Computed values

[MoO2F4]³⁻ dissolved in water (distorted octahedral, doublet) was studied in B3LYP-D4/C-PCM with no outer waters, where its shortest molybdenum–fluorine bond length equals 2.038 Å, its longest bonded Mo–F distance equals 2.131 Å and its Mo–O bond length for the oxo ligand equals 1.774 Å.